Calculated properties

* interstitial O atom beneath the Ta(110) surface, 1.6 O/nm², most stable site at a depth of 2.15–4.3 Å: rev-vdW-DF2 (remark: this method missed its lab check on pure metals) absorption energy (O taken from gaseous H2O minus H2, negative if exothermic) -1.51 eV, energy relative to O on the surface 1.20 eV
* C at a subsurface interstitial site of Si-terminated IrSi(011), axes b < a < c, 1.3 C atoms/nm², most stable site 2.15 to 4.3 Å deep: r²SCAN+rVV10 on rescaled rev-vdW-DF2 geometries (remark: the same calculation in rev-vdW-DF2 missed its lab check on pure metals; a whole plane shifted sideways, so it may depend on the slab's size) absorption energy (C taken from gaseous CH4 minus 2 H2, negative if exothermic) 3.63 eV, energy relative to C on the surface 0.74 eV
* interstitial C atom beneath the Pd(111) surface, 1.7 C/nm², most stable site at depth ≤ 2.15 Å: RPBE on rescaled rev-vdW-DF2 geometries (remark: the same calculation in rev-vdW-DF2 missed its lab check on pure metals) absorption energy (C taken from gaseous CH4 minus 2 H2, negative if exothermic) 1.50 eV, energy relative to C on the surface -0.61 eV
* subsurface interstitial F under the Al/Rh-terminated RhAl(110) surface, 1.3 F atoms/nm², most stable site 2.15 to 4.3 Å deep: r²SCAN+rVV10 on rescaled rev-vdW-DF2 geometries (remark: the same calculation in rev-vdW-DF2 missed its lab check on pure metals) absorption energy (F taken from gaseous HF minus ½ H2, negative if exothermic) 3.78 eV
* interstitial N atom in the subsurface layers of the Al/Ni-terminated NiAl(110) slab, 1.4 N/nm², most stable site at depth ≤ 2.15 Å: RPBE on rescaled rev-vdW-DF2 geometries (remark: the same calculation in rev-vdW-DF2 missed its lab check on pure metals) absorption energy (N taken from gaseous NH3 minus 3/2 H2, negative if exothermic) 1.99 eV, energy relative to N on the surface 1.03 eV
* Cl at a subsurface interstitial site of Si-terminated NiSi₂(111), 2.0 Cl/nm², most stable site at depth ≤ 2.58 Å: BEEF-vdW on rescaled rev-vdW-DF2 geometries (remark: the same calculation in rev-vdW-DF2 missed its lab check on pure metals; a host atom moved far off its site; metastable, as a structure with a displaced host atom lies over 1 eV lower) absorption energy (Cl taken from gaseous HCl minus ½ H2, negative if exothermic) 4.69 eV, energy relative to Cl on the surface 5.93 eV
* subsurface interstitial F under the Ir(111) surface, 1.7 F atoms/nm², most stable site 2.15 to 4.3 Å deep: RPBE on rescaled rev-vdW-DF2 geometries (remark: the same calculation in rev-vdW-DF2 missed its lab check on pure metals) absorption energy (F taken from gaseous HF minus ½ H2, negative if exothermic) 6.94 eV, energy relative to F on the surface 6.51 eV
* S at a subsurface interstitial site of Si-terminated CoSi₂(111), 2.0 S/nm², most stable site at depth ≤ 2.58 Å: BEEF-vdW on rescaled rev-vdW-DF2 geometries (remark: the same calculation in rev-vdW-DF2 missed its lab check on pure metals; the thin clean slab is slightly more stable with its upper planes slid; metastable, as a structure with a displaced host atom lies over 1 eV lower) absorption energy (S taken from gaseous H2S minus H2, negative if exothermic) 3.37 eV, energy relative to S on the surface 4.37 eV
* subsurface interstitial H under the Al/Sc-terminated Al3Sc(111) surface, 1.1 H atoms/nm², most stable site up to 2.15 Å deep: BEEF-vdW on rescaled rev-vdW-DF2 geometries (remark: the same calculation in rev-vdW-DF2 missed its lab check on pure metals) absorption energy (H taken from gaseous ½ H2, negative if exothermic) 0.36 eV, energy relative to H on the surface 0.70 eV
* subsurface interstitial H under the Pt(111) surface, 2.1 H atoms/nm², most stable site 2.15 to 4.3 Å deep: BEEF-vdW on rescaled rev-vdW-DF2 geometries (remark: the same calculation in rev-vdW-DF2 missed its lab check on pure metals) absorption energy (H taken from gaseous ½ H2, negative if exothermic) 0.73 eV, energy relative to H on the surface 1.04 eV
* nitrogen interstitial in the subsurface region of C54-TiSi₂(111) (Si-terminated), axes a < b < c, 1.5 N atoms/nm², most stable site 2.15 to 4.3 Å deep: rev-vdW-DF2 (remark: this method missed its lab check on pure metals; the clean surface is partly reconstructed) absorption energy (N taken from gaseous NH3 minus 3/2 H2, negative if exothermic) 1.09 eV, energy relative to N on the surface 1.56 eV